Calculated properties

crystal  space group  theory  result
TaWO5(ClO2)  P-1  r2SCAN+rVV10  calculated electronic band gap 1.8 eV
Te2SO7  Pmn21  r2SCAN, of the electrons alone, at long wavelengths  refractive index anisotropy (Δn) 0.028; refr. index 1.950